## Si(100)-(2×1):H,OH (one of each per dimer, OH at the same end of every dimer in a row), band of the symmetric C-H stretch of CH2 bonded to C and N (the lower in wavenumber of 2 such; one mode per cell) at the reacting site after the step O-H* + Hf(NEtMe)4 → O-Hf(NEtMe)3* + HNEtMe, 1.2 nm² cell
r²SCAN+rVV10 results
remark: the product may have lower forms
vibrational frequency in the harmonic approximation: 2920 cm⁻¹
band position with Morse anharmonic correction: 2780 cm⁻¹
harmonic frequency of the deuterated isotopologue (D replacing H): 2121 cm⁻¹

## alpha-quartz SiO₂ (space group P3₂21), (B_Si + C_O) complex, charge 0, C1 symmetry, local vibrational mode: the highest of 3, mainly a stretch of O-B
r2SCAN results
remark: its lab check passed, but had no case like this
vibrational frequency in the harmonic approximation: 1371 cm⁻¹
harmonic vibrational frequency with the defect's ¹¹B replaced by ¹⁰B: 1407 cm⁻¹
harmonic wavenumber ν̃ with the defect's carbon-12 atom replaced by carbon-13: 1370 cm⁻¹
harmonic vibrational frequency with ¹⁸O substituted for ¹⁶O at an O site 1.35 Å from the defect B atom: 1348 cm⁻¹